Simulation summary

Crystal, Space group, Case, Functional, Remark, Result
trisilicon tetranitride, -, "N knock-on, β-Si3N4 structure, on a threefold axis, 3-fold coordinated by Si, 182-atom supercell at 0 K, PKA direction [-0.96 1 -0.04 0.97], 15° from the nearest bond direction, impact parameter 0.5 Å with the Si atom 1.7 Å ahead, single trajectory at a PKA energy of 42.8 eV", r2SCAN molecular dynamics, -, excess potential energy over the defect-free crystal at t = 292.66 fs 20.05 eV; excess potential energy over the defect-free crystal at t = 440.45 fs 15.48 eV
boron nitride, -, "N knock-on, hexagonal BN structure, bonded to 3 B, 192-atom cell at 0 K, at r2SCAN+rVV10's lattice, kicked about 3° off [10-10], 57° from pointing at a bonded neighbour, on a line that passes 0.1 Å from the B atom 2.9 Å ahead, one trajectory after a recoil of 32.6 eV", r2SCAN molecular dynamics, -, excess potential energy over the defect-free crystal at t = 2.66 fs 5.38 eV; excess potential energy over the defect-free crystal at t = 3.75 fs 8.53 eV; excess potential energy over the defect-free crystal at t = 5.5 fs 13.38 eV; excess potential energy over the defect-free crystal at t = 8.15 fs 20.31 eV; excess potential energy over the defect-free crystal at t = 11.54 fs 23.43 eV; excess potential energy over the defect-free crystal at t = 18.65 fs 19.85 eV
aluminium trifluoride, -, "Al knock-on, α-AlF3 structure, bonded to 6 F, 176-atom supercell at 0 K, recoil about 3° from [0001] and 52° from the nearest bond direction, passing 1.4 Å from the F atom 1.1 Å ahead, single trajectory at a 9.09 eV recoil", r2SCAN molecular dynamics, -, excess potential energy over the defect-free crystal at t = 4.09 fs 1.24 eV; excess potential energy over the defect-free crystal at t = 5.49 fs 2.04 eV; excess potential energy over the defect-free crystal at t = 8.33 fs 3.60 eV; excess potential energy over the defect-free crystal at t = 11.43 fs 4.55 eV; excess potential energy over the defect-free crystal at t = 17.04 fs 5.22 eV; excess potential energy over the defect-free crystal at t = 24.65 fs 6.42 eV
As2 Ga1 In1, -, "Ga knock-on, CuAu-ordered zinc-blende lattice, recoiling atom coordinated by 4 As, 144-atom supercell at 0 K, launched roughly 3° away from [111] (5° from the nearest bonded neighbour), 0.2 Å impact parameter on the As atom 2.5 Å ahead, one trajectory, recoil energy 13.1 eV", r2SCAN molecular dynamics, -, excess potential energy over the defect-free crystal at t = 57.5 fs 4.49 eV; excess potential energy over the defect-free crystal at t = 87.9 fs 8.38 eV; excess potential energy over the defect-free crystal at t = 131 fs 9.28 eV; excess potential energy over the defect-free crystal at t = 196.89 fs 10.19 eV; excess potential energy over the defect-free crystal at t = 294.39 fs 9.24 eV; excess potential energy over the defect-free crystal at t = 436.89 fs 8.79 eV
disilicon dinitride oxide, -, "Si knock-on, sinoite structure (c < b < a), 3 N and 1 O neighbours, 200-atom cell, 0 K, knock-on about 3° from [-100], 15° from a bonded-neighbour direction, line of flight 0.2 Å from the Si atom 3.1 Å ahead, one 27.1 eV recoil event", HSE06 on r2SCAN geometries, not checked against measurements, trajectory's peak potential energy above that of the defect-free crystal 22.03 eV
tungsten(IV) selenide, -, "W knock-on, 2H polytype (6 Se neighbours), 150-atom box at 0 K on the r2SCAN+rVV10 lattice, knock-on aimed ~3° off one bond and away from its partner, 42° from head-on at a bonded neighbour, 47° from the c axis, clearing the Se atom 3.9 Å ahead by 1.4 Å, single 24.8 eV knock-on run", r²SCAN, not checked against measurements, trajectory's peak potential energy above that of the defect-free crystal 19.90 eV
GaSb, F-43m, "recoiling Ga atom, bonded to 4 Sb, 144-atom cell at 0 K, kicked about 3° off [100], 53° from pointing at a bonded neighbour, on a line that passes 2.0 Å from the Sb atom 4.7 Å ahead, one trajectory after a recoil of 13.1 eV", PBEsol on r2SCAN geometries, not checked against measurements, trajectory's peak potential energy above that of the defect-free crystal 9.68 eV
AlAs, F-43m, "recoiling Al atom, bonded to 4 As, 144-atom cell at 0 K, kicked about 3° off [100], 53° from pointing at a bonded neighbour, on a line that passes 1.8 Å from the As atom 4.3 Å ahead, one trajectory after a recoil of 24.8 eV", RPBE on r2SCAN geometries, not checked against measurements, trajectory's peak potential energy above that of the defect-free crystal 16.68 eV